DFT results

Compound & Symmetry & System & Theory & Calculated band gap [eV] \\
\hline
Al3As2InP2 & P3m1 & under uniaxial strain of -1.5% in the [11-20] direction, other dimensions fixed & HSE & 2.1 \\